First-principles data

InSb (Pmmn, #59), (010)-oriented surface, thickness t = 11.7 Å by DFT (PBEsol) → work function 4.27 eV; vs experiment: InSb (zincblende, F-43m): work function 4.8 eV (300 K)